{"compound": "(101) surface of α-cristobalite SiO2 with 4.9 Q³ silanols/nm²", "system": "band of the antisymmetric Si-O stretch of O bonded to two Si and Y (one mode per cell) at the reacting site after the step Y-O-H* + HfCl4 → Y-O-HfCl3* + HCl (earlier: YCp3 binds at O-H and loses Cp as CpH, then H2O replaces the grafted group's Cp with OH, releasing CpH (twice)), 1.6 nm² surface cell", "method": "r²SCAN+rVV10", "remark": "not checked against measurements; one OH had gained or lost an atom beforehand, which the equation doesn't show; the product may have lower forms", "infrared band strength per cell for out-of-plane polarisation [km/mol]": 1.4}